DFT results

Calculations on CdPb4Te5 (space group #12) with MACE-MPA-0 (machine-learned potential) yield a volume of 33.9 Å^3/atom.
Calculations on ZnLu2Si (space group #123) with HSE06 (remark: doubtful) yield a N(E) within ~0.2 eV of E_F of 0.345 states/eV per atom.
With MACE-MPA-0 (machine-learned potential), we obtain for MoCr4Ti2Ta (space group #47) a volume of 14.2 Å^3/atom.
Calculations on AuScHg (space group #189) with PBEsol yield a volume of 19.4 Å^3/atom.